DFT results

PBE gives the (11-20) surface of InBP2 (R3m) (3.6 Å film) an ionization energy of 5.45 eV.